Relaxed structures from a DFT study of these cases:
- a 2-atom W cluster on α-cristobalite SiO2(101) with 4.9 Si-H per nm²
- a single W adatom on α-cristobalite SiO2(101) with 4.9 Si-H per nm²
- a 3-atom W cluster on α-cristobalite SiO2(101) with 4.9 Si-H per nm²
- a 4-atom W cluster on α-cristobalite SiO2(101) with 4.9 Si-H per nm²
- a 5-atom W cluster on α-cristobalite SiO2(101) with 4.9 Si-H per nm²
- a 6-atom W cluster on α-cristobalite SiO2(101) with 4.9 Si-H per nm²

They can include metastable forms and reference structures, such as a clean host or a free molecule. Learned potentials proposed many of the starting structures, and made any amorphous part.

A slab (H16O56Si32W2, net moment 2 μB), relaxed in rev-vdW-DF2 with the first 40 atoms held:
106
Lattice="12.8567 0 0 -2.0524 12.6918 0 0 0 26.7" pbc="T T F"
H 7.08 2.814 2
H 3.353 5.987 2
H -0.375 9.16 2
H 8.755 12.333 2
H 1.73 0.184 2.474
H 10.859 3.357 2.474
H 7.132 6.53 2.474
H 3.405 9.703 2.474
O 5.86 1.102 3.332
O 2.133 4.275 3.332
O 11.262 7.448 3.332
O 7.535 10.621 3.332
Si 6.589 2.542 3.355
Si 2.862 5.715 3.355
Si -0.866 8.888 3.355
Si 8.264 12.061 3.355
Si 2.254 0.294 3.843
O 9.267 0.518 3.774
Si 11.383 3.467 3.843
O 5.539 3.691 3.774
Si 7.656 6.64 3.843
O 1.812 6.864 3.774
Si 3.929 9.813 3.843
O 10.941 10.037 3.774
O 0 2.816 3.898
O 9.129 5.989 3.898
O 5.402 9.162 3.898
O 1.675 12.335 3.898
Si 5.232 0.017 4.345
O 2.383 1.84 4.29
Si 1.505 3.19 4.345
O 11.512 5.013 4.29
Si 10.634 6.363 4.345
O 7.785 8.186 4.29
Si 6.907 9.536 4.345
O 4.058 11.359 4.29
O 7.806 2.578 4.414
O 4.078 5.75 4.414
O 0.351 8.923 4.414
O 9.48 12.096 4.414
Si 9.106 1.716 4.862
O 10.415 2.676 4.893
Si 5.377 4.889 4.856
O 6.687 5.847 4.894
Si 1.659 8.064 4.87
O 2.961 9.03 4.89
Si 10.773 11.228 4.881
O -0.768 12.188 4.891
O 10.686 7.005 5.84
O 6.892 10.232 5.802
O 5.256 0.646 5.851
O 1.523 3.81 5.853
O 5.144 4.274 6.342
O 8.884 1.132 6.36
O 1.55 7.465 6.382
O 10.531 10.637 6.375
Si 4.636 0.409 7.332
Si 0.934 3.555 7.345
O 9.273 5.348 7.304
Si 10.042 6.794 7.316
Si 6.37 10.024 7.314
O 1.788 11.683 7.344
O 0.207 2.101 7.386
O 5.639 8.559 7.4
O 3.611 1.617 7.702
O -0.124 4.734 7.722
O 9.012 7.986 7.654
O 5.27 11.157 7.704
Si 5.76 4.451 7.832
Si 9.48 1.314 7.863
O 7.222 3.748 7.938
Si 2.074 7.683 7.914
Si 11.088 10.743 7.91
O 10.934 0.616 7.985
O -0.274 10.088 7.96
O 5.978 6.025 8.193
O 3.57 7.072 8.183
O 9.676 2.889 8.257
Si 8.734 4.212 8.327
O 2.177 9.252 8.318
O 7.63 10.17 8.305
O -1.583 12.311 8.34
Si 12.459 0.992 8.426
O 11.228 6.77 8.446
Si 5.147 7.396 8.407
Si 1.217 10.571 8.396
O 5.805 0.45 8.468
O 2.127 3.64 8.455
Si -0.283 5.925 8.834
O 8.438 0.62 8.897
Si 3.449 2.769 8.852
O 4.753 3.754 8.893
O 1.028 6.894 8.875
Si 8.732 9.058 8.916
Si 5.102 12.308 8.854
O 10.136 9.954 8.956
H 8.763 4.772 9.732
H 12.512 1.528 9.804
H 5.464 7.827 9.845
H 1.25 11.113 9.771
H 3.281 2.186 10.195
H -0.462 5.368 10.191
H 4.946 11.714 10.196
W 7.464 8.232 10.85
W 8.939 6.629 11.086
H 8.31 9.291 11.897

A slab (H16O56Si32W2), relaxed in PBEsol with the first 40 atoms held:
106
Lattice="12.8567 0 0 -2.0524 12.6918 0 0 0 26.7" pbc="T T F"
H 7.08 2.814 2
H 3.353 5.987 2
H -0.375 9.16 2
H 8.755 12.333 2
H 1.73 0.184 2.474
H 10.859 3.357 2.474
H 7.132 6.53 2.474
H 3.405 9.703 2.474
O 5.86 1.102 3.332
O 2.133 4.275 3.332
O 11.262 7.448 3.332
O 7.535 10.621 3.332
Si 6.589 2.542 3.355
Si 2.862 5.715 3.355
Si -0.866 8.888 3.355
Si 8.264 12.061 3.355
Si 2.254 0.294 3.843
O 9.267 0.518 3.774
Si 11.383 3.467 3.843
O 5.539 3.691 3.774
Si 7.656 6.64 3.843
O 1.812 6.864 3.774
Si 3.929 9.813 3.843
O 10.941 10.037 3.774
O 0 2.816 3.898
O 9.129 5.989 3.898
O 5.402 9.162 3.898
O 1.675 12.335 3.898
Si 5.232 0.017 4.345
O 2.383 1.84 4.29
Si 1.505 3.19 4.345
O 11.512 5.013 4.29
Si 10.634 6.363 4.345
O 7.785 8.186 4.29
Si 6.907 9.536 4.345
O 4.058 11.359 4.29
O 7.806 2.578 4.414
O 4.078 5.75 4.414
O 0.351 8.923 4.414
O 9.48 12.096 4.414
Si 9.104 1.714 4.867
O 10.415 2.669 4.885
Si 5.38 4.896 4.874
O 6.696 5.838 4.875
Si 1.648 8.071 4.853
O 2.961 9.019 4.884
Si 10.782 11.235 4.859
O -0.768 12.195 4.883
O 5.266 0.635 5.85
O 6.99 10.196 5.816
O 1.538 3.786 5.858
O 10.659 6.95 5.862
O 8.888 1.121 6.368
O 5.18 4.385 6.401
O 1.352 7.571 6.367
O 10.607 10.624 6.352
O 5.874 8.229 7.156
Si 4.723 0.291 7.332
O 0.254 2.026 7.349
Si 6.475 9.725 7.276
O 1.955 11.523 7.295
Si 1.002 3.466 7.354
O 9.558 5.133 7.44
Si 10.192 6.627 7.381
O 3.583 6.918 7.552
O 5.299 10.808 7.682
O 3.672 1.409 7.827
O -0.041 4.62 7.809
Si 2.13 7.564 7.789
O 10.972 0.564 7.942
Si 9.471 1.17 7.887
Si 5.754 4.528 7.923
O 9.091 7.717 7.856
O -0.154 10.065 7.934
Si -1.642 10.73 7.854
O 7.255 3.914 7.955
Si 4.97 7.444 8.339
O 7.699 9.896 8.321
O -1.519 12.278 8.332
O 5.949 0.26 8.401
Si 12.489 0.943 8.394
O 2.214 3.492 8.431
O 11.448 6.761 8.406
O 2.312 9.128 8.384
Si 1.343 10.481 8.379
O 9.515 2.683 8.462
Si 8.775 4.136 8.466
O 5.79 6.026 8.544
Si 5.159 12.006 8.771
O 8.537 0.235 8.855
Si 3.525 2.645 8.887
O 4.834 3.592 8.882
Si -0.138 5.857 8.866
O 1.217 6.762 8.855
Si 8.932 8.986 8.869
O 10.276 9.905 8.877
H 12.526 1.477 9.776
H 8.827 4.676 9.845
W 4.237 9.271 9.821
H 1.423 11.035 9.755
H 4.854 11.315 10.119
H -0.333 5.369 10.248
H 5.921 9.214 10.169
H 3.33 2.13 10.259
H 8.681 8.537 10.254
W 3.878 8.173 11.62

A slab (H16O56Si32W2), relaxed in rev-vdW-DF2 with the first 40 atoms held:
106
Lattice="12.8567 0 0 -2.0524 12.6918 0 0 0 26.7" pbc="T T F"
H 7.08 2.814 2
H 3.353 5.987 2
H -0.375 9.16 2
H 8.755 12.333 2
H 1.73 0.184 2.474
H 10.859 3.357 2.474
H 7.132 6.53 2.474
H 3.405 9.703 2.474
O 5.86 1.102 3.332
O 2.133 4.275 3.332
O 11.262 7.448 3.332
O 7.535 10.621 3.332
Si 6.589 2.542 3.355
Si 2.862 5.715 3.355
Si -0.866 8.888 3.355
Si 8.264 12.061 3.355
Si 2.254 0.294 3.843
O 9.267 0.518 3.774
Si 11.383 3.467 3.843
O 5.539 3.691 3.774
Si 7.656 6.64 3.843
O 1.812 6.864 3.774
Si 3.929 9.813 3.843
O 10.941 10.037 3.774
O 0 2.816 3.898
O 9.129 5.989 3.898
O 5.402 9.162 3.898
O 1.675 12.335 3.898
Si 5.232 0.017 4.345
O 2.383 1.84 4.29
Si 1.505 3.19 4.345
O 11.512 5.013 4.29
Si 10.634 6.363 4.345
O 7.785 8.186 4.29
Si 6.907 9.536 4.345
O 4.058 11.359 4.29
O 7.806 2.578 4.414
O 4.078 5.75 4.414
O 0.351 8.923 4.414
O 9.48 12.096 4.414
Si 9.105 1.714 4.866
O 10.418 2.672 4.893
Si 5.378 4.89 4.875
O 6.694 5.841 4.888
Si 1.645 8.069 4.855
O 2.961 9.018 4.895
Si 10.781 11.232 4.866
O -0.765 12.193 4.893
O 1.549 3.817 5.85
O 6.95 10.187 5.838
O 5.256 0.62 5.859
O 10.675 6.984 5.851
O 8.894 1.102 6.357
O 5.179 4.307 6.378
O 1.328 7.541 6.358
O 10.611 10.603 6.358
O 5.857 8.255 7.242
O 0.346 1.942 7.26
Si 1.019 3.421 7.332
O 9.511 5.149 7.348
Si 6.461 9.756 7.329
Si 4.763 0.248 7.357
Si 10.186 6.628 7.358
O 2.071 11.433 7.35
O 3.601 6.862 7.461
Si 9.548 1.181 7.846
O -0.099 4.492 7.824
Si 2.131 7.455 7.762
O 5.325 10.824 7.842
O 11.038 0.532 7.858
O 3.648 1.317 7.855
O 7.286 3.801 7.917
Si 5.784 4.426 7.89
O 9.093 7.717 7.855
O -0.112 10.018 7.902
Si -1.605 10.688 7.852
Si 12.55 0.905 8.338
Si 4.965 7.345 8.329
O -1.462 12.233 8.341
O 6.003 0.313 8.405
O 9.65 2.715 8.372
O 2.231 3.461 8.416
Si 8.809 4.114 8.399
O 11.444 6.695 8.396
O 7.701 9.884 8.375
Si 1.387 10.39 8.394
O 5.837 5.943 8.467
O 2.292 8.987 8.456
O 1.236 6.595 8.804
O 8.621 0.313 8.86
Si 3.524 2.584 8.888
O 4.856 3.51 8.867
Si -0.164 5.755 8.86
Si 8.947 8.971 8.894
O 10.31 9.871 8.884
Si 5.225 12.096 8.868
H 12.566 1.491 9.696
H 8.849 4.668 9.769
H 1.433 10.93 9.774
W 4.06 8.756 10.109
H -0.361 5.303 10.249
H 4.979 11.614 10.247
H 3.317 2.105 10.268
H 8.717 8.505 10.272
H 5.582 9.074 10.869
W 3.797 6.938 11.227

A slab (H16O56Si32W3), relaxed in r2SCAN+rVV10 with the first 40 atoms held:
107
Lattice="12.8567 0 0 -2.0524 12.6918 0 0 0 26.7" pbc="T T F"
H 7.08 2.814 2
H 3.353 5.987 2
H -0.375 9.16 2
H 8.755 12.333 2
H 1.73 0.184 2.474
H 10.859 3.357 2.474
H 7.132 6.53 2.474
H 3.405 9.703 2.474
O 5.86 1.102 3.332
O 2.133 4.275 3.332
O 11.262 7.448 3.332
O 7.535 10.621 3.332
Si 6.589 2.542 3.355
Si 2.862 5.715 3.355
Si -0.866 8.888 3.355
Si 8.264 12.061 3.355
Si 2.254 0.294 3.843
O 9.267 0.518 3.774
Si 11.383 3.467 3.843
O 5.539 3.691 3.774
Si 7.656 6.64 3.843
O 1.812 6.864 3.774
Si 3.929 9.813 3.843
O 10.941 10.037 3.774
O 0 2.816 3.898
O 9.129 5.989 3.898
O 5.402 9.162 3.898
O 1.675 12.335 3.898
Si 5.232 0.017 4.345
O 2.383 1.84 4.29
Si 1.505 3.19 4.345
O 11.512 5.013 4.29
Si 10.634 6.363 4.345
O 7.785 8.186 4.29
Si 6.907 9.536 4.345
O 4.058 11.359 4.29
O 7.806 2.578 4.414
O 4.078 5.75 4.414
O 0.351 8.923 4.414
O 9.48 12.096 4.414
Si 9.105 1.719 4.849
Si 5.377 4.893 4.848
Si 1.65 8.064 4.846
Si 10.773 11.24 4.828
O 10.408 2.674 4.864
O 6.679 5.849 4.864
O 2.951 9.025 4.865
O -0.773 12.183 4.87
O 1.557 3.842 5.822
O 10.674 7.005 5.828
O 6.955 10.179 5.828
O 5.242 0.602 5.852
O 8.923 1.127 6.339
O 5.199 4.301 6.338
O 1.47 7.464 6.331
O 10.521 10.622 6.302
O 0.313 2.136 7.329
Si 1.037 3.578 7.326
Si 10.196 6.748 7.347
Si 4.782 0.404 7.386
O 9.435 5.328 7.396
O 5.804 8.495 7.449
Si 6.504 9.944 7.357
O 2.01 11.66 7.565
O -0.132 10.141 7.674
Si -1.599 10.826 7.708
O 11.056 0.632 7.839
Si 9.586 1.3 7.808
O 3.738 1.564 7.78
Si 5.852 4.46 7.812
O -0.023 4.71 7.758
O 3.642 6.996 7.795
Si 2.144 7.595 7.796
O 9.176 7.921 7.792
O 5.453 11.084 7.798
O 7.322 3.793 7.851
O -1.443 12.367 8.122
O 9.739 2.856 8.21
O 6.022 6.012 8.23
O 2.26 9.154 8.228
Si 12.559 1.01 8.314
O 7.79 10.048 8.343
O 6.056 0.499 8.37
O 2.267 3.632 8.371
Si 8.816 4.18 8.354
O 11.451 6.815 8.357
Si 5.12 7.349 8.363
Si 1.315 10.447 8.356
Si 3.558 2.775 8.85
Si -0.144 5.918 8.847
O 1.221 6.787 8.834
O 8.643 0.545 8.876
O 4.877 3.715 8.858
Si 9.019 9.126 8.859
O 10.409 10.03 8.866
Si 5.271 12.303 8.858
H 12.602 1.452 9.712
H 8.81 4.635 9.751
H 5.065 7.786 9.764
H 1.075 10.814 9.813
H 3.344 2.262 10.205
H -0.37 5.386 10.19
H 8.803 8.66 10.227
H 5.035 11.792 10.21
W -0.723 10.029 10.588
W -0.55 8.743 12.392
W -1.032 11.036 12.575

A slab (H16O56Si32W3, net moment 2 μB), relaxed in r2SCAN+rVV10 with the first 40 atoms held:
107
Lattice="12.8567 0 0 -2.0524 12.6918 0 0 0 26.7" pbc="T T F"
H 7.08 2.814 2
H 3.353 5.987 2
H -0.375 9.16 2
H 8.755 12.333 2
H 1.73 0.184 2.474
H 10.859 3.357 2.474
H 7.132 6.53 2.474
H 3.405 9.703 2.474
O 5.86 1.102 3.332
O 2.133 4.275 3.332
O 11.262 7.448 3.332
O 7.535 10.621 3.332
Si 6.589 2.542 3.355
Si 2.862 5.715 3.355
Si -0.866 8.888 3.355
Si 8.264 12.061 3.355
Si 2.254 0.294 3.843
O 9.267 0.518 3.774
Si 11.383 3.467 3.843
O 5.539 3.691 3.774
Si 7.656 6.64 3.843
O 1.812 6.864 3.774
Si 3.929 9.813 3.843
O 10.941 10.037 3.774
O 0 2.816 3.898
O 9.129 5.989 3.898
O 5.402 9.162 3.898
O 1.675 12.335 3.898
Si 5.232 0.017 4.345
O 2.383 1.84 4.29
Si 1.505 3.19 4.345
O 11.512 5.013 4.29
Si 10.634 6.363 4.345
O 7.785 8.186 4.29
Si 6.907 9.536 4.345
O 4.058 11.359 4.29
O 7.806 2.578 4.414
O 4.078 5.75 4.414
O 0.351 8.923 4.414
O 9.48 12.096 4.414
Si 9.106 1.722 4.841
Si 5.376 4.892 4.845
Si 1.648 8.06 4.842
Si 10.778 11.239 4.845
O 10.409 2.675 4.864
O 6.678 5.849 4.864
O 2.949 9.02 4.864
O -0.772 12.191 4.865
O 5.258 0.633 5.842
O 1.541 3.828 5.83
O 10.668 7.006 5.828
O 6.924 10.16 5.837
O 8.913 1.133 6.329
O 5.184 4.295 6.331
O 1.46 7.405 6.302
O 10.57 10.656 6.334
Si 4.71 0.438 7.347
Si 0.99 3.592 7.327
O 9.319 5.345 7.318
Si 10.097 6.761 7.317
Si 6.377 9.944 7.338
O 0.256 2.153 7.358
O 5.58 8.539 7.39
O 1.871 11.724 7.433
O 3.701 1.634 7.726
O -0.055 4.757 7.723
O 9.072 7.942 7.717
O 5.366 11.145 7.723
Si 9.55 1.338 7.801
Si 5.801 4.481 7.814
Si 2.056 7.627 7.788
Si -1.677 10.824 7.821
O 11.005 0.652 7.89
O 7.26 3.801 7.911
O 3.522 6.954 7.92
O -0.213 10.142 7.889
O 2.225 9.212 8.039
O 9.702 2.897 8.188
O 5.965 6.051 8.184
O -1.503 12.378 8.231
Si 8.77 4.214 8.336
Si 5.028 7.357 8.335
Si 1.304 10.5 8.311
O 5.935 0.483 8.405
Si 12.512 1.031 8.357
O 2.198 3.654 8.399
O 11.294 6.776 8.401
O 7.592 9.976 8.396
O 8.553 0.615 8.845
Si 3.507 2.805 8.838
Si -0.237 5.942 8.823
O 1.046 6.93 8.825
Si 8.896 9.114 8.831
Si 5.21 12.344 8.795
O 4.804 3.775 8.865
O 10.197 10.078 8.856
H 12.541 1.516 9.743
H 8.823 4.704 9.721
H 5.134 7.816 9.759
H 1.341 10.896 9.759
H 3.316 2.244 10.178
H -0.408 5.393 10.17
H 8.704 8.553 10.17
H 5.116 11.807 10.18
W 2.316 9.995 11.447
W 4.131 8.627 11.455
W 4.371 10.845 11.83

A slab (H16O56Si32W3), relaxed in r2SCAN+rVV10 with the first 40 atoms held:
107
Lattice="12.8567 0 0 -2.0524 12.6918 0 0 0 26.7" pbc="T T F"
H 7.08 2.814 2
H 3.353 5.987 2
H -0.375 9.16 2
H 8.755 12.333 2
H 1.73 0.184 2.474
H 10.859 3.357 2.474
H 7.132 6.53 2.474
H 3.405 9.703 2.474
O 5.86 1.102 3.332
O 2.133 4.275 3.332
O 11.262 7.448 3.332
O 7.535 10.621 3.332
Si 6.589 2.542 3.355
Si 2.862 5.715 3.355
Si -0.866 8.888 3.355
Si 8.264 12.061 3.355
Si 2.254 0.294 3.843
O 9.267 0.518 3.774
Si 11.383 3.467 3.843
O 5.539 3.691 3.774
Si 7.656 6.64 3.843
O 1.812 6.864 3.774
Si 3.929 9.813 3.843
O 10.941 10.037 3.774
O 0 2.816 3.898
O 9.129 5.989 3.898
O 5.402 9.162 3.898
O 1.675 12.335 3.898
Si 5.232 0.017 4.345
O 2.383 1.84 4.29
Si 1.505 3.19 4.345
O 11.512 5.013 4.29
Si 10.634 6.363 4.345
O 7.785 8.186 4.29
Si 6.907 9.536 4.345
O 4.058 11.359 4.29
O 7.806 2.578 4.414
O 4.078 5.75 4.414
O 0.351 8.923 4.414
O 9.48 12.096 4.414
Si 9.105 1.716 4.846
Si 10.776 11.244 4.842
O 10.407 2.676 4.867
Si 5.375 4.888 4.852
O 6.681 5.842 4.869
Si 1.65 8.069 4.858
O 2.962 9.01 4.858
O -0.774 12.194 4.865
O 5.255 0.696 5.81
O 1.532 3.841 5.823
O 10.677 6.969 5.844
O 6.936 10.122 5.853
O 8.939 1.089 6.325
O 5.178 4.274 6.339
O 10.522 10.719 6.345
O 1.467 7.516 6.364
O 2.274 11.332 7.149
Si 4.888 0.136 7.275
O 0.402 1.975 7.267
Si 1.074 3.441 7.309
O 9.514 5.168 7.354
Si 10.222 6.622 7.352
O 5.967 8.251 7.442
Si 6.555 9.759 7.38
O -0.053 10.103 7.462
Si -1.502 10.732 7.731
O 11.113 0.539 7.783
Si 9.617 1.167 7.79
O 7.33 3.742 7.817
Si 5.816 4.296 7.825
O 3.621 7.073 7.809
O 3.67 1.091 7.891
O 0.021 4.502 7.892
Si 2.106 7.637 7.851
O 9.184 7.738 7.873
O 5.448 10.797 7.924
O 6.176 0.335 8.214
Si 12.595 0.922 8.303
O 9.711 2.709 8.277
O 2.381 3.424 8.264
Si 8.833 4.071 8.332
O 7.855 9.917 8.332
Si 1.319 10.563 8.309
O -1.338 12.287 8.3
O 5.82 5.794 8.424
O 11.488 6.66 8.356
Si 5.112 7.257 8.399
O 2.109 9.12 8.477
O 8.726 0.308 8.82
Si 3.562 2.467 8.785
O 4.936 3.3 8.776
O 1.242 6.675 8.83
O 10.477 9.898 8.804
Si -0.104 5.792 8.87
Si 9.106 9.031 8.85
Si 5.31 12.124 8.851
H 12.566 1.476 9.663
H 8.816 4.574 9.714
H 5.091 7.782 9.772
W 0.764 12.493 9.787
H 3.152 1.939 10.146
H 4.443 0.009 10.235
H 8.894 8.615 10.241
H 5.025 11.761 10.24
H -0.332 5.357 10.252
W 0.387 10.582 11.142
W -0.048 12.451 12.133

A slab (H16O56Si32W3), relaxed in r2SCAN+rVV10 with the first 40 atoms held:
107
Lattice="12.8567 0 0 -2.0524 12.6918 0 0 0 26.7" pbc="T T F"
H 7.08 2.814 2
H 3.353 5.987 2
H -0.375 9.16 2
H 8.755 12.333 2
H 1.73 0.184 2.474
H 10.859 3.357 2.474
H 7.132 6.53 2.474
H 3.405 9.703 2.474
O 5.86 1.102 3.332
O 2.133 4.275 3.332
O 11.262 7.448 3.332
O 7.535 10.621 3.332
Si 6.589 2.542 3.355
Si 2.862 5.715 3.355
Si -0.866 8.888 3.355
Si 8.264 12.061 3.355
Si 2.254 0.294 3.843
O 9.267 0.518 3.774
Si 11.383 3.467 3.843
O 5.539 3.691 3.774
Si 7.656 6.64 3.843
O 1.812 6.864 3.774
Si 3.929 9.813 3.843
O 10.941 10.037 3.774
O 0 2.816 3.898
O 9.129 5.989 3.898
O 5.402 9.162 3.898
O 1.675 12.335 3.898
Si 5.232 0.017 4.345
O 2.383 1.84 4.29
Si 1.505 3.19 4.345
O 11.512 5.013 4.29
Si 10.634 6.363 4.345
O 7.785 8.186 4.29
Si 6.907 9.536 4.345
O 4.058 11.359 4.29
O 7.806 2.578 4.414
O 4.078 5.75 4.414
O 0.351 8.923 4.414
O 9.48 12.096 4.414
Si 1.65 8.069 4.841
Si 10.777 11.237 4.843
Si 9.11 1.72 4.852
O 10.405 2.685 4.861
Si 5.374 4.89 4.85
O 6.679 5.845 4.864
O 2.955 9.02 4.866
O -0.774 12.187 4.862
O 5.241 0.647 5.833
O 1.569 3.836 5.824
O 10.647 6.979 5.844
O 6.917 10.156 5.839
O 8.975 1.135 6.349
O 5.148 4.303 6.333
O 1.443 7.49 6.333
O 10.559 10.604 6.308
Si 4.627 0.45 7.312
O 0.173 2.167 7.295
Si 0.899 3.591 7.259
O 9.2 5.369 7.332
Si 10.012 6.763 7.309
Si 6.322 9.94 7.322
O 5.553 8.515 7.366
O 1.806 11.716 7.357
O -0.123 4.807 7.576
O 3.61 1.659 7.653
O 9.036 7.985 7.691
O 5.301 11.138 7.688
Si 5.687 4.462 7.849
Si 2.011 7.689 7.829
Si -1.715 10.852 7.796
Si 9.529 1.349 7.862
O -0.264 10.145 7.937
O 7.155 3.795 7.973
O 3.462 7.007 7.983
O 10.996 0.735 8.095
O -1.533 12.412 8.099
O 9.603 2.925 8.235
O 5.856 6.027 8.242
O 2.148 9.243 8.243
O 5.833 0.467 8.398
O 2.071 3.7 8.423
Si 8.663 4.232 8.361
O 11.197 6.749 8.427
Si 4.988 7.385 8.381
O 7.512 9.977 8.418
Si 1.235 10.582 8.36
Si 12.568 1.101 8.477
Si -0.3 5.94 8.719
O 8.466 0.603 8.832
O 0.981 6.917 8.821
Si 8.852 9.152 8.81
O 10.126 10.146 8.84
Si 5.12 12.324 8.788
Si 3.402 2.683 8.929
O 4.67 3.727 8.86
H 8.733 4.751 9.737
H 1.288 11.077 9.747
H 5.069 7.878 9.764
H -0.372 5.261 10.048
H 8.692 8.573 10.148
H 4.941 11.759 10.132
W 1.36 3.659 10.511
W 0.302 1.593 10.903
W 2.56 1.784 11.122
H 1.027 4.459 12.012
H 1.361 0.626 12.162

A slab (H16O56Si32W3), relaxed in r2SCAN+rVV10 with the first 40 atoms held:
107
Lattice="12.8567 0 0 -2.0524 12.6918 0 0 0 26.7" pbc="T T F"
H 7.08 2.814 2
H 3.353 5.987 2
H -0.375 9.16 2
H 8.755 12.333 2
H 1.73 0.184 2.474
H 10.859 3.357 2.474
H 7.132 6.53 2.474
H 3.405 9.703 2.474
O 5.86 1.102 3.332
O 2.133 4.275 3.332
O 11.262 7.448 3.332
O 7.535 10.621 3.332
Si 6.589 2.542 3.355
Si 2.862 5.715 3.355
Si -0.866 8.888 3.355
Si 8.264 12.061 3.355
Si 2.254 0.294 3.843
O 9.267 0.518 3.774
Si 11.383 3.467 3.843
O 5.539 3.691 3.774
Si 7.656 6.64 3.843
O 1.812 6.864 3.774
Si 3.929 9.813 3.843
O 10.941 10.037 3.774
O 0 2.816 3.898
O 9.129 5.989 3.898
O 5.402 9.162 3.898
O 1.675 12.335 3.898
Si 5.232 0.017 4.345
O 2.383 1.84 4.29
Si 1.505 3.19 4.345
O 11.512 5.013 4.29
Si 10.634 6.363 4.345
O 7.785 8.186 4.29
Si 6.907 9.536 4.345
O 4.058 11.359 4.29
O 7.806 2.578 4.414
O 4.078 5.75 4.414
O 0.351 8.923 4.414
O 9.48 12.096 4.414
Si 9.104 1.719 4.846
Si 5.373 4.89 4.845
Si 1.649 8.065 4.847
Si 10.778 11.238 4.846
O 10.409 2.674 4.865
O 6.68 5.841 4.867
O 2.952 9.02 4.864
O -0.775 12.194 4.864
O 5.271 0.645 5.833
O 1.533 3.825 5.831
O 10.679 7.004 5.828
O 6.942 10.173 5.83
O 8.904 1.131 6.333
O 5.156 4.282 6.332
O 1.452 7.472 6.333
O 10.578 10.649 6.332
Si 4.725 0.386 7.325
Si 0.993 3.574 7.327
O 9.372 5.29 7.289
Si 10.108 6.729 7.311
O 5.58 8.509 7.309
Si 6.368 9.919 7.317
O 0.28 2.129 7.379
O 1.885 11.67 7.358
O 3.708 1.586 7.716
O -0.05 4.727 7.747
O 9.06 7.883 7.721
O 5.348 11.097 7.728
Si 9.53 1.288 7.816
O 7.28 3.814 7.822
Si 5.827 4.503 7.784
Si 2.053 7.644 7.825
Si -1.674 10.801 7.823
O 11.004 0.635 7.877
O 3.514 6.966 7.927
O -0.206 10.133 7.904
O 5.947 6.061 8.145
O 9.681 2.847 8.226
O 2.209 9.202 8.229
Si 8.779 4.178 8.309
Si 5.028 7.384 8.333
O -1.515 12.353 8.253
O 5.927 0.433 8.395
Si 12.502 1.007 8.364
O 2.233 3.647 8.373
O 11.298 6.755 8.404
O 7.571 9.917 8.397
Si 1.298 10.535 8.356
O 8.56 0.518 8.844
Si 3.512 2.762 8.798
Si -0.236 5.922 8.835
O 1.052 6.899 8.847
Si 8.887 9.071 8.82
O 10.186 10.038 8.834
Si 5.186 12.277 8.837
O 4.844 3.741 8.874
H 12.518 1.499 9.749
H 8.924 4.814 9.662
H 5.107 7.861 9.719
H 1.333 11.026 9.741
H 3.349 2.252 10.167
H -0.419 5.379 10.185
H 8.709 8.519 10.166
H 4.997 11.72 10.179
W 5.801 3.807 11.051
W 7.888 4.591 11.41
W 7.442 2.395 11.776

A slab (H16O56Si32W3), relaxed in r2SCAN+rVV10 with the first 40 atoms held:
107
Lattice="12.8567 0 0 -2.0524 12.6918 0 0 0 26.7" pbc="T T F"
H 7.08 2.814 2
H 3.353 5.987 2
H -0.375 9.16 2
H 8.755 12.333 2
H 1.73 0.184 2.474
H 10.859 3.357 2.474
H 7.132 6.53 2.474
H 3.405 9.703 2.474
O 5.86 1.102 3.332
O 2.133 4.275 3.332
O 11.262 7.448 3.332
O 7.535 10.621 3.332
Si 6.589 2.542 3.355
Si 2.862 5.715 3.355
Si -0.866 8.888 3.355
Si 8.264 12.061 3.355
Si 2.254 0.294 3.843
O 9.267 0.518 3.774
Si 11.383 3.467 3.843
O 5.539 3.691 3.774
Si 7.656 6.64 3.843
O 1.812 6.864 3.774
Si 3.929 9.813 3.843
O 10.941 10.037 3.774
O 0 2.816 3.898
O 9.129 5.989 3.898
O 5.402 9.162 3.898
O 1.675 12.335 3.898
Si 5.232 0.017 4.345
O 2.383 1.84 4.29
Si 1.505 3.19 4.345
O 11.512 5.013 4.29
Si 10.634 6.363 4.345
O 7.785 8.186 4.29
Si 6.907 9.536 4.345
O 4.058 11.359 4.29
O 7.806 2.578 4.414
O 4.078 5.75 4.414
O 0.351 8.923 4.414
O 9.48 12.096 4.414
Si 9.105 1.719 4.848
Si 5.375 4.89 4.833
Si 1.648 8.067 4.841
Si 10.779 11.238 4.847
O 10.407 2.674 4.863
O 6.676 5.848 4.868
O 2.955 9.018 4.864
O -0.774 12.193 4.863
O 5.271 0.65 5.833
O 1.548 3.833 5.828
O 10.666 7.001 5.83
O 6.929 10.142 5.843
O 8.917 1.132 6.338
O 5.179 4.244 6.303
O 1.433 7.483 6.325
O 10.59 10.652 6.337
Si 1.012 3.592 7.33
Si 10.123 6.762 7.33
Si 4.763 0.46 7.352
O 0.281 2.154 7.365
O 9.35 5.344 7.358
Si 6.431 9.975 7.367
O 1.932 11.741 7.441
O 5.647 8.569 7.516
O 3.789 1.688 7.743
Si 5.853 4.461 7.744
O -0.028 4.757 7.735
O 9.1 7.943 7.735
O 5.413 11.164 7.738
Si 9.566 1.318 7.81
O 3.551 6.995 7.798
Si 2.075 7.668 7.796
Si -1.622 10.824 7.812
O 11.03 0.643 7.864
O 7.293 3.77 7.864
O -0.149 10.169 7.858
O 6.006 6.043 8.062
O 9.729 2.88 8.192
O 2.257 9.225 8.188
O -1.473 12.381 8.222
Si 8.795 4.191 8.349
Si 5.041 7.327 8.325
O 5.996 0.516 8.393
Si 12.529 1.024 8.35
O 2.232 3.656 8.387
O 11.343 6.795 8.389
O 7.678 10.032 8.386
Si 1.341 10.553 8.369
Si -0.199 5.95 8.825
O 1.098 6.922 8.836
Si 8.952 9.131 8.837
Si 5.235 12.34 8.846
O 8.597 0.595 8.877
Si 3.535 2.832 8.87
O 4.83 3.87 8.882
O 10.277 10.059 8.86
H 12.542 1.503 9.74
H 8.793 4.659 9.74
H 5.08 7.532 9.832
H 1.344 10.968 9.778
H 3.387 2.261 10.205
H -0.385 5.416 10.178
H 8.734 8.588 10.179
H 5.023 11.785 10.185
W 4.794 5.562 10.622
W 2.901 5.596 11.932
W 4.997 5.314 12.821
